Calculated properties

| Formula | Case | Theory | Remark | Result |
|---|---|---|---|---|
| pristine GaN(10-10) | O atom (bonded to H and O; donating an H bond to N) of intact adsorbed H2O2, adsorbed at a surface density of 1.01 × 10¹⁴ per cm² | r2SCAN+rVV10 | at best metastable, as a reacted form is lower | d(O–H) 1.05 angstrom; bonded O–O distance 1.47 angstrom; r(H···N) as hydrogen-bond donor 1.58 angstrom; Δz above the uppermost heavy atom of the adsorbate-free surface 2.1 angstrom |
| hydroxylated α-quartz SiO2(0001) (9.7 geminal OH/nm²) | surface O atom (bonded to H and Si, and to Si of the adsorbate; donating an H bond to O; 0.1 Å above the adsorbate-free surface's top heavy atom) beside intact adsorbed SiCl2, adsorbed at a surface density of 0.70 × 10¹⁴ per cm² | r2SCAN+rVV10 | - | d(O–H) 1.00 angstrom; d(O–Si) 1.68 angstrom; O–Si(ads) bond length 1.97 angstrom; r(H···O) as hydrogen-bond donor 1.76 angstrom |
| hydroxylated α-Al2O3(0001), with 15.3 bridging OH per nm² | surface O atom (bonded to H and 2 Al, and to Zr of the adsorbate; donating an H bond to O; 0.1 Å above the adsorbate-free surface's top heavy atom) beside the adsorbed product of the step O-H* + Zr(NEtMe)4 → O-Zr(NEtMe)3* + HNEtMe, coverage 0.73 per nm² | r2SCAN+rVV10 | the product may have lower forms | d(O–H) 0.97 angstrom; shortest O-Al bond distance 1.89 angstrom; longest O-Al bond distance 1.99 angstrom; O–Zr(ads) bond length 2.40 angstrom; r(H···O) as hydrogen-bond donor 1.87 angstrom |
| HfO2(-111) (monoclinic, clean surface) | surface O atom (bonded to H and 2 Hf; 0.1 Å above the adsorbate-free surface's top heavy atom) beside reacted EtCOOH (split into C3H5O2 (on Hf) and H (on O)), adsorbed at a surface density of 0.76 × 10¹⁴ per cm² | r2SCAN+rVV10 | other products may be lower | d(O–H) 0.96 angstrom; shortest O-Hf bond distance 2.16 angstrom; longest O-Hf bond distance 2.20 angstrom |
| hydroxylated (0001) surface of wurtzite ZnO with 5.6 bridging OH groups per nm² | surface O atom (bonded to H and 2 Zn; accepting an H bond from O; 0.2 Å above the adsorbate-free surface's top heavy atom) beside the adsorbed product of the step O-H* + InEt3 → O-InEt2* + C2H6, adsorbed at a surface density of 0.92 × 10¹⁴ per cm² | r2SCAN+rVV10 | the slab has an unscreened polarization field; the product may have lower forms | d(O–H) 0.96 angstrom; shortest O-Zn bond distance 2.06 angstrom; longest O-Zn bond distance 2.08 angstrom; hydrogen-bond distance to the H of the donor O–H group 2.05 angstrom |
| bare β-Si3N4(0001) | O atom (in OH; bonded to H, and to Si of the surface; donating an H bond to N; one of 2 alike) of reacted H2O2 (split into 2 × OH (on Si)), coverage 0.67 per nm² | r2SCAN+rVV10 | the surface is metastable, as it has a lower form; other products may be lower | d(O–H) 0.98 angstrom; O–Si(surf) bond length 1.60 angstrom; r(H···N) as hydrogen-bond donor 1.90 angstrom; Δz above the uppermost heavy atom of the adsorbate-free surface 1.1 angstrom |
| hydroxylated anatase TiO2(001) slab with 4.7 terminally bound OH per nm² of surface | surface O atom (bonded to H and Ti, and to Al of the adsorbate; donating an H bond to O; level with the adsorbate-free surface's top heavy atom) beside intact adsorbed AlCl3, adsorbed at a surface density of 0.78 × 10¹⁴ per cm² | r2SCAN+rVV10 | the real surface's full reconstruction is left out | d(O–H) 1.04 angstrom; d(O–Ti) 1.90 angstrom; O–Al(ads) bond length 1.81 angstrom; r(H···O) as hydrogen-bond donor 1.43 angstrom |
| (2×1)-reconstructed Si(100) surface with one Si–OH and one Si–H per dimer, all Si–OH on the same side of the row | surface O atom (bonded to H and Si, and to Ti of the adsorbate; level with the adsorbate-free surface's top heavy atom) beside intact adsorbed Ti(OMe)4, adsorbed at a surface density of 0.85 × 10¹⁴ per cm² | r2SCAN+rVV10 | the surface is metastable, as it has a lower form; at best metastable, as a reacted form is lower | d(O–H) 0.97 angstrom; d(O–Si) 1.69 angstrom; O–Ti(ads) bond length 2.30 angstrom |